Calculated properties

Calculations on a Zn atom (bonded to 4 O; 3.69 Å from the defect) at interstitial H (charge +1; as a hydroxyl; nearest metals In at 2.6 Å, In at 2.6 Å, Zn at 3.7 Å, Zn at 3.7 Å and Zn at 3.8 Å) in low-density a-InGaZnO<sub>4</sub> (ρ = 4.75 g/cm³) with DFT-r2SCAN (remark: not checked against measurements; a learned potential made the glass; without the cell's charged background, about 0.2 eV higher per unit of positive charge; with the core hole its sign may differ) yield an initial-state Zn 1s core-level shift (CLS) from the mean Zn binding energy in the defect-free film of -0.58 eV and an initial-state ΔBE(Zn 1s) vs. the same atom without the defect of -0.05 eV.